Task: estimate the PBEsol result for Mn4CuTe8 (F-43m) (remark: without LO-TO splitting).
Answer: highest Γ-point phonon frequency 244 1/cm

Task: estimate the rVV10 result for tetragonal Y₂OS₂ (P4/nmm) (remark: without LO-TO splitting).
Answer: highest Γ-point phonon frequency 523 1/cm

Q: What does PET-MAD-S 1.6+D3(BJ) (machine-learned potential) give for rhombohedral Cs₃MoO₃Cl₃ (R3) (remark: without LO-TO splitting)?
A: The highest Γ-point phonon frequency is 918 1/cm.

Q: What does PBEsol give for tetragonal B₄P₃Bi (I4̄2m) (remark: without LO-TO splitting)?
A: The highest Γ-point phonon frequency is 779 1/cm.

Task: estimate the PET-OMat-S (machine-learned potential) result for monoclinic Pb₅CdSn₂Te₈ (Cm) (remark: without LO-TO splitting).
Answer: highest Γ-point phonon frequency 126 1/cm

Q: What does PBEsol give for tetragonal WIr₂Ga (P4/mmm) (remark: without LO-TO splitting)?
A: The highest Γ-point phonon frequency is 230 1/cm.

Task: estimate the PBEsol result for In3PbBi (P21/m) (remark: without LO-TO splitting).
Answer: highest Γ-point phonon frequency 99 1/cm

Q: What does r²SCAN give for orthorhombic BaNiPb₂ (Cmcm) (remark: without LO-TO splitting)?
A: The highest Γ-point phonon frequency is 177 1/cm.